With r²SCAN, we obtain for Y4P3S (No. 139) an energy of formation of -2.04 eV per atom.

Calculations on SmMo2SbO9 (C2/c) with r²SCAN yield an energy of formation of -2.39 eV per atom.